Computed values

Compound	Symmetry	System	Theory	Largest lasting moment of a d shell in the paramagnet [μB]	Largest instantaneous moment of a d shell [μB]
PdCo	P-6m2	-	PBEsol+DMFT	1.764	1.971
SnMnNa2Se4	I-4	neutral V(Sn), 32-atom cell	PBEsol+DMFT	4.238	4.331